DFT results

Substitutional Mn on the Si site in sinoite (Si$_2$N$_2$O) (charge 0, spin 3/2, about C1 symmetry, nucleus: Mn with 1 O at 1.77 Å and 3 N at 1.81 to 1.84 Å, part of the defect and with the most spin) was studied in DD-PBE0 on HSE06 geometries (remark: not checked against measurements; the sign means little, as η is near 1), where its ⁵⁵Mn quadrupole coupling constant C$_Q$ equals -75.2 MHz.
Within PBEsol on HSE06 geometries, the complex formed by substitutional Mn on the Ga site and substitutional P on the N site in alpha-GaN (charge 0, spin 2, about C3v symmetry, nucleus: Mn with 3 N at 1.99 Å and 1 P at 2.24 Å, part of the defect and with the most spin) (remark: not checked against measurements) is found to have a ⁵⁵Mn quadrupole coupling constant C$_Q$ of 122 MHz.